Formula, Space group, System, Theory, Result
CaFe2C2, I4/mmm, at 2 GPa, r2SCAN, density of states N(E) averaged over approximately EF ± 0.2 eV 0.498 states/eV per atom
B2Sc3N4P, I-4m2, -, PET-OMAD-S (machine-learned potential), E_form -1.02 eV per atom